Q: What does r2SCAN meta-GGA give for an H that isn't a hydroxyl's at an O vacancy holding one H (charge 0; with one electron trapped on metals) in amorphous In-Ga-Zn oxide (In:Ga:Zn = 2:1:3) (remark: not checked against measurements; a learned potential made the glass; such forms are almost never the stable ones; most sites may ionize in a larger cell)?
A: The isotropic ¹H hyperfine coupling (mean over 6 sites) is 61 MHz, the isotropic ¹H hyperfine coupling (lowest of 6 sites) is 16 MHz, the isotropic ¹H hyperfine coupling (highest of 6 sites) is 131 MHz and the scatter (1σ) of the isotropic ¹H hyperfine coupling (over 6 sites) is 47 MHz.

Task: estimate the B2GP-PLYP-D3(BJ)//ωB97X-D3(BJ) result for the gas-phase dissociative ionization e⁻ + pyrrolidine → C4H8N⁺ (SMILES [CH]1CCCN1) + H + 2 e⁻ (remark: this method's mean absolute error is over its lab check's limit).
Answer: thermochemical threshold energy at 0 K 8.95 eV

Task: estimate the rev-vdW-DF2//r2SCAN+rVV10 result for the reaction Al(Me2amd)2* + F* → Al vacancy + AlF(Me2amd)2(g) (Me2amd = N,N'-dimethylacetamidinate) at a top Al atom (originally bonded to 5 F) on α-AlF<sub>3</sub>, (11-20) surface (1.39 nm² surface cell) (remark: not checked against measurements).
Answer: desorption energy of the etch product 4.84 eV

Q: What does harmonic transition-state theory on optB88-vdW//rev-vdW-DF2 give for the bimolecular surface reaction of Al(CH3)3 and RuF5 adsorbates to Al(CH3)3F and RuF4 adsorbates on the (0001) face of ruthenium (remark: the same calculation in rev-vdW-DF2 missed its lab check on barriers; a lower path, on which other bonds change too, may exist; no saddle, as the path falls straight to the products; further bonds break past the saddle)?
A: The log10 of the forward rate constant in s⁻¹ (200 °C, per site at unit coverages) is 10.0, the log10 of the forward rate constant in s⁻¹ (300 °C, per site at unit coverages) is 10.5 and the log10 of the forward rate constant in s⁻¹ (400 °C, per site at unit coverages) is 10.8.

Q: What does PBEsol ΔSCF on r2SCAN geometries give for B on Si's site next to a vacancy of C in 4H-SiC [P63mc] (4H polytype, charge +1, on the C site with 4 Si at 1.88 to 1.90 Å and the Si site with 4 C at 1.89 to 1.90 Å, atom: B with 3 C at 1.64 Å, part of the defect) (remark: such values missed their lab check, which had only other elements)?
A: The core-level B 1s binding-energy shift (relative to B on Si's site at charge -1) is 1.12 eV.

Task: estimate the r2SCAN ΔSCF result for an In atom (with a share of the trapped electrons; neighbours O at 2.10, 2.20, 2.20 and 2.41 Å; nearest metal Zn at 2.58 Å; 4.55 Å from the defect) at interstitial H (charge -1; as a hydroxyl; nearest metals Zn at 2.4 Å, Zn at 2.5 Å, Zn at 2.7 Å, In at 3.2 Å and Ga at 3.3 Å) in low-density a-InGaZnO<sub>4</sub> (ρ = 5.53 g/cm³) (remark: not checked against measurements; a learned potential made the glass; it may ionize in a larger cell; metals trap two of the electrons, and in HSE06 such forms are almost never as stable as charge +1; includes a lasting rearrangement of the glass; without the cell's charged background, about 0.2 eV higher per unit of positive charge).
Answer: core-level In 3d binding-energy shift (relative to its element's mean in the defect-free film) -0.65 eV

Task: estimate the rev-vdW-DF2//r2SCAN+rVV10 result for the reaction Ru(EtCp)2 → C14H17Ru* + H* (by C-H scission; Ru(EtCp)2 = bis(ethylcyclopentadienyl)ruthenium) at a full inhibitor layer of (dimethylamino)trimethylsilane (bound by SiMe3(NMe2) → SiC5H14N* + ½ H2; 2.0 per nm²) on bare Co(0001) (1.47 nm² cell) (remark: not checked against measurements; the inhibitors move aside, over an unknown barrier).
Answer: transition-state energy (relative to the separated reactants) 0.27 eV, activation barrier (from the adsorbed state) 1.06 eV, shift of the transition-state energy by the inhibitor (inhibited less uninhibited surface, each at its best site) 0.65 eV and reaction energy (from the separated reactants to the adsorbed products) -0.13 eV

Task: estimate the r2SCAN+rVV10 result for the reaction Si-O + HF → Si-F + H-O of one molecule with one Si-O bond in organosilicate glass (SiCOH) with one methyl group to each Si (modelled as Si22C22O33H66) (at one 1.63 Å bond picked as typical, with the attacked Si bonded to 3 O and 1 C, and the leaving O to 2 Si at an angle of 148° to the bond) (remark: the glass is a bond-switching model).
Answer: zero-point correction to the energy of the molecule beside the bond before it reacts (relative to the free gas and the empty glass) 0.08 eV and zero-point correction to the reaction energy (from the free gas and the empty glass) 0.10 eV

Q: What does binary-encounter-Bethe (BEB) theory on Hartree-Fock orbitals with an ωB97M-V threshold give for gaseous BiCl (name: bismuth monochloride) (remark: not checked against measurements)?
A: The total electron-impact ionization cross section at 70 eV is 8.35 Å², the total electron-impact ionization cross section at 100 eV is 7.63 Å², the total electron-impact ionization cross section at 200 eV is 5.54 Å², the total electron-impact ionization cross section at 500 eV is 3.04 Å² and the total electron-impact ionization cross section at 1000 eV is 1.79 Å².

Task: estimate the transition-state theory on rev-vdW-DF2//r2SCAN+rVV10 result for (dimethylamino)trimethylsilane adsorbed on TiN(111), with a full layer of O in the places of the next N, and H on one O in three (0.93 nm² cell, gas at 10 Pa) (remark: not checked against measurements).
Answer: log10 of the equilibrium fractional coverage by the intact molecule, ignoring reactions (250 °C) -3.8

Task: estimate the r2SCAN+rVV10 result for perovskite-type SrTiO<sub>3</sub> in which hafnium replaces 1 of the titanium atoms in 4 formula units (P1, zero stress) (remark: not checked against measurements; its symmetry isn't settled).
Answer: largest displacement of O from its ideal site 0.38 Å

Task: estimate the LAK result for interstitial F in a metal/insulator/metal stack of amorphous SiO<sub>2</sub> between Ru(0001) electrodes, with 1.1 more O per nm² (in the electrode, 3.5 Å from interface 2, 10.5×10¹³ cm⁻²) (remark: one site in one model; not checked against measurements).
Answer: formation energy at the electrode's Fermi level (against F2 molecules) 2.14 eV

Q: What does r2SCAN+rVV10 give for the reaction [C5H13O2Si]* + Ru(tmm)(CO)3 → [C5H13O2Si]Ru(tmm)(CO)2* + CO (Ru(tmm)(CO)3 = tricarbonyl(trimethylenemethane)ruthenium) at a full inhibitor layer of trimethoxy(propyl)silane (bound by Si(nPr)(OMe)3 + H* → SiC5H13O2* + CH4O; 2.0 per nm²) on amorphous WO3 with 4.1 OH per nm² (a model of tungsten's native oxide) (1.46 nm² cell) (remark: an unconfirmed saddle; one patch of a glass that a learned potential made)?
A: The Bader charge of the reacting O atom at the transition state is -1.39 e, the Bader charge of the reacting Ru atom at the transition state is 0.90 e and the Bader charge of the reacting C atom at the transition state is 1.15 e.

Q: What does ωB97M-V/SMD//B3LYP-D4 with 12 explicit outer waters give for the aqueous-phase reaction [Cu(C<sub>2</sub>H<sub>8</sub>N<sub>2</sub>)(H<sub>2</sub>O)<sub>3</sub>]²⁺ + C<sub>2</sub>H<sub>8</sub>N<sub>2</sub> → [Cu(C<sub>2</sub>H<sub>8</sub>N<sub>2</sub>)<sub>2</sub>(H<sub>2</sub>O)]²⁺ + 2 H<sub>2</sub>O (ligand, in any protonation state: ethylenediamine) (remark: this method missed its lab check; the method's mean absolute error on like measurements is 1.8 log units; a structure keeps a stray imaginary mode)?
A: The log10 of the binding constant at 25 °C is 12.0 and the standard Gibbs energy of reaction at 25 °C is -68.7 kJ/mol.

Task: estimate the RPBE//r2SCAN+rVV10 result for the etch step (*Ge)GeCl3 + H(g) → *Ge• + GeHCl3(g) (H• breaking the last Ge-Ge back bond; once the site has reacted with 2 Cl2) on Ge(100)-(2×1), with one Cl on each dimer atom (1.28 nm² cell) (remark: not checked against measurements; includes the strain of a crowded layer).
Answer: adsorption energy before reaction (negative if bound) 0.08 eV, reaction energy (from the separated reactants to the separated products) -4.51 eV, reaction energy (from the separated reactants to the adsorbed products, before desorption) -4.30 eV and desorption energy of the gaseous product -0.21 eV

Task: estimate the HSE06 on r2SCAN geometries result for a Ga atom (bonded to 5 O at 1.85 to 2.32 Å) in amorphous 2:1:1 indium-gallium-zinc oxide (melt-quench model no. 1, without defects) (remark: such values missed their lab check; a learned potential made the glass).
Answer: quadrupole coupling C_Q of ⁷¹Ga -18.9 MHz